ωB97M-V/C-PCM//B3LYP-D4 predicts that the aqueous cleavage of the Si-O bond of Si(OSiH3)(OH)2-OSiH3 (a cluster model of SiO2) by water (helped by NH4⁺) (with 3 extra explicit water molecules and 1 M etchant, via an associative route) (remark: this method missed its lab check) has an activation free energy at 25 °C (largest rise from the reactants or any earlier minimum) of 104.8 kJ mol⁻¹ and a log10(k_Eyring/s⁻¹) per bond at 25 °C with 1 mol/L etchant of -5.6.